First-principles data

Ga3AsSb2 (space group Cmc21) was studied in HSE06 hybrid DFT, where its calculated smallest direct gap equals 0.527 eV.
Within mBEEF, CaCo3SnGe (space group P-6m2) (on the lattice of CaRh3SnGe) (remark: doubtful) is found to have a net magnetic moment of 0.8 μB per atom.
Within r2SCAN meta-GGA, Cs3Ag2I (space group P4/mmm) is found to have a mean electron effective mass of 0.36 electron masses.
Within r²SCAN+D3(BJ), Na2PtI6 (space group R-3) (-1.5% uniaxial strain along [11-20]) is found to have a volume of 35 Å³ per atom.
Within HSE06 hybrid DFT, Ge3As4 (space group P-43m) is found to have a calculated smallest direct gap of 0.754 eV.
Sn2GePb5 (space group Pm) (+3% biaxial strain in the (001) plane) was studied in r2SCAN meta-GGA, where its density of states within about 0.2 eV of the Fermi level equals 0.224 states/eV per atom and its mean in-plane stress, positive in tension equals 1.813 GPa.
Within HSE06 hybrid DFT, TiCo2Al2 (space group I4/mmm) (at 2 GPa) (remark: doubtful: it relaxed to a cell whose proportions differ from the given one's by over 8%) is found to have a net magnetic moment of 0.7 μB per atom.
Within r2SCAN meta-GGA, Mo6B3C (space group Amm2) (-1% biaxial strain in the (001) plane) is found to have a lattice constant a of 3.101 Å, a lattice constant b of 8.344 Å, a lattice constant c of 8.634 Å, a density of 9.219 g/cm³, a mean distance to the nearest neighbour of 2.222 Å and a shortest distance from C to its first shell of neighbours of 2.172 Å.
Within DFT-LDA, HgMgSe2 (space group Pmc2_1) is found to have a calculated smallest direct gap of 0.501 eV.
Ti2Zr3WC3 (space group P3m1) was studied in DFT-LDA, where its density of states within about 0.2 eV of the Fermi level equals 0.822 states/eV per atom.
Within GGA-PBEsol, Mg2HgZnS4 (space group P3m1) (at 2 GPa) (remark: doubtful) is found to have a static dielectric constant of 9.
Within GGA-PBEsol, NaIrF6 (space group R-3) (remark: doubtful: it relaxed to a cell whose proportions differ from the given one's by over 8%; without LO-TO splitting) is found to have a highest zone-center phonon frequency of 659 cm⁻¹.
Within r2SCAN meta-GGA, Y3Ir2Pd (space group P4/mmm) (remark: doubtful) is found to have a resistivity from phonons at 300 K (in the basal plane) of 13.50 μΩ cm and an electron-phonon coupling constant λ of 0.207.
Na2CuSbS4 (space group I-42m) was studied in r2SCAN meta-GGA, where its mean electron effective mass equals 0.29 electron masses.
Within DD-r²SCANH, FrInO2 (space group I-42d) is found to have a calculated band gap of 4.3 eV.
Within GGA-PBEsol, Mo5Ge2Si3 (space group P4/mmm) is found to have a density of states within about 0.2 eV of the Fermi level of 0.978 states/eV per atom.